Crystal; Space group; Functional; Remark; ΔH_f [eV atom⁻¹]
InGa2AlSb4; R3m; SevenNet-0 (machine-learned potential); -; -0.14
ordered PtSe0.75S1.25; Pm; optB88-vdW; doubtful: it includes the strain energy of another functional's geometry; -0.44
TaIrNi; P63/mmc; PET-OMat-S (machine-learned potential); -; -0.47
ordered SrTe0.25S0.75; Pm-3m; PET-OMat-S+D3(BJ) (machine-learned potential); -; -2.09